DFT results

Q: What does ωB97M-V/SMD//B3LYP-D4 give for the first intermediate in the aqueous cleavage of the Si-N bond of SiF<sub>3</sub>-NHCH<sub>3</sub> (a cluster model of SiCN) by acid hydrolysis with H<sub>3</sub>O⁺ (3 further explicit waters, etchant at 1 mol/L, associative path; at this point: adduct)?
A: The Si-N Wiberg bond order (bond to the leaving group) is 0.49, the intrinsic atomic orbital charge on the central Si is 2.05 e, the intrinsic atomic orbital charge on the leaving N is -0.63 e and the Si-O Wiberg bond order (new bond) is 0.54.

Task: estimate the ωB97M-V/SMD//B3LYP-D4 result for the first reaction intermediate formed when the H<sub>2</sub>F<sub>3</sub>⁻ ion cleaves the Si-N bond of Si(CH<sub>3</sub>)<sub>2</sub>(NH<sub>2</sub>)-NHSiH<sub>3</sub> (a model cluster for SiCN) in aqueous solution (3 further explicit waters, etchant at 1 mol/L, associative path; at this point: adduct).
Answer: Si-N Wiberg bond order (bond to the leaving group) 0.75, intrinsic atomic orbital charge on the central Si 1.63 e, intrinsic atomic orbital charge on the leaving N -1.16 e and Si-F Wiberg bond order (new bond) 0.45

Task: estimate the ωB97M-V/SMD//B3LYP-D4 result for the first transition structure for solution-phase (water) scission of the Si–N linkage of Si(NHSiH<sub>3</sub>)(NH<sub>2</sub>)<sub>2</sub>–NH<sub>2</sub>, a silicon nitride cluster model, by HF<sub>2</sub>⁻ with NH<sub>4</sub>⁺ (3 further explicit waters, etchant at 1 mol/L, its parts already together, associative path; at this point: Si-F forms).
Answer: Si-N Wiberg bond order (bond to the leaving group) 0.54, intrinsic atomic orbital charge on the central Si 1.75 e, intrinsic atomic orbital charge on the leaving N -0.78 e and Si-F Wiberg bond order (forming bond) 0.13

Task: estimate the ωB97M-V/SMD//B3LYP-D4 result for the second transition state for Si–N bond breaking in SiCN wet etching by aqueous HF with H<sub>3</sub>O⁺ (cluster model Si(NH<sub>2</sub>)<sub>3</sub>-N(CH<sub>3</sub>)SiH<sub>3</sub>) (3 further explicit waters, etchant at 1 mol/L, its parts already together, associative path; at this point: 2 H transfers).
Answer: Si-N Wiberg bond order (bond to the leaving group) 0.76, intrinsic atomic orbital charge on the central Si 1.73 e and intrinsic atomic orbital charge on the leaving N -1.02 e

Task: estimate the ωB97M-V/SMD//B3LYP-D4 result for the first intermediate in the aqueous acid hydrolysis of the Si-N bond of Si(NH<sub>2</sub>)<sub>2</sub>(OH)-NHSiH<sub>3</sub> (a cluster model of silicon nitride) with H<sub>3</sub>O⁺ (6 further explicit waters, etchant at 1 mol/L, associative path; at this point: adduct).
Answer: Si-N Wiberg bond order (bond to the leaving group) 0.78, intrinsic atomic orbital charge on the central Si 1.76 e and intrinsic atomic orbital charge on the leaving N -1.18 e

Task: estimate the ωB97M-V/SMD//B3LYP-D4 result for the first reaction intermediate formed when the HF<sub>2</sub>⁻ ion cleaves the Si-N bond of SiF<sub>3</sub>-N(CH<sub>3</sub>)SiH<sub>3</sub> (a model cluster for SiCN) in aqueous solution (3 further explicit waters, etchant at 1 mol/L, associative path; at this point: adduct).
Answer: Si-N Wiberg bond order (bond to the leaving group) 0.73, intrinsic atomic orbital charge on the central Si 1.99 e and intrinsic atomic orbital charge on the leaving N -1.03 e

Task: estimate the ωB97M-V/SMD//B3LYP-D4 result for the second transition state in the aqueous cleavage of the Si-N bond of SiF3-NHSiH3 (a cluster model of silicon nitride) by water (1 further explicit water, in pure water, associative path; at this point: 2 H transfers).
Answer: Si-N Wiberg bond order (bond to the leaving group) 0.72, intrinsic atomic orbital charge on the central Si 1.97 e and intrinsic atomic orbital charge on the leaving N -1.19 e

Q: What does ωB97M-V/SMD//B3LYP-D4 give for the wet-etch intermediate for aqueous NH<sub>3</sub>-aided hydrolytic cleavage of the Si-N bond in Si(CH<sub>3</sub>)<sub>3</sub>-NHSiH<sub>3</sub>, a cluster model of SiCN (3 further explicit waters, etchant at 1 mol/L, associative path; at this point: adduct)?
A: The Si-N Wiberg bond order (bond to the leaving group) is 0.51, the intrinsic atomic orbital charge on the central Si is 1.46 e, the intrinsic atomic orbital charge on the leaving N is -1.15 e and the Si-O Wiberg bond order (new bond) is 0.37.